First-principles data

At the r2SCAN+rVV10 level, Rb2PbS2 (space group P2_1/c) shows a formation energy of -1.05 eV per atom.
At the r2SCAN+U level, Cs3BaMn2F9 (space group P-3m1) shows a formation energy of -3.22 eV per atom.
At the r2SCAN meta-GGA level, Ni4Ag2Si7 (space group C2/m) shows a formation energy of -0.28 eV per atom.
At the r2SCAN+rVV10 level, C9H11BO4 (space group P-1) shows a formation energy of -0.43 eV per atom.
At the r2SCAN meta-GGA level, CoCuZnGa (space group P4mm) shows a formation energy of -0.08 eV per atom.
According to r2SCAN+rVV10, Ba2PdUS6 (space group C2/m) has a formation energy of -1.61 eV per atom.
According to r2SCAN meta-GGA, Sc2WMn5B2 (space group P4/mbm) has a formation energy of -0.21 eV per atom.
At the r2SCAN meta-GGA level, Y4Sn2Sb (space group I-42d) shows a formation energy of -0.99 eV per atom.
At the r2SCAN meta-GGA level, Li3Mn2HfSe6 (space group C2/m) shows a formation energy of -1.24 eV per atom.
According to r2SCAN meta-GGA, Nb2AuAl3 (space group P6_3/mmc) has a formation energy of -0.52 eV per atom.
According to r2SCAN meta-GGA, CoPdSn4 (space group R-3m) has a formation energy of -0.14 eV per atom.
According to r2SCAN meta-GGA, Sr5Ni2Sb (space group I4/mcm) has a formation energy of -0.33 eV per atom.